First-principles data

1. Se vacancy with one O atom added, near the a-Al2O3/ML-WSe2 interface, 1.6 Å from interface 1 in monolayer WSe2: HISS (remark: one site in one model; a metastable level in HSE06; includes a wider rearrangement of the stack; an unsure charge correction; the same calculation in HSE06 missed its lab check) E(-1/-2) − E_v, 1L-WSe2 1.35 eV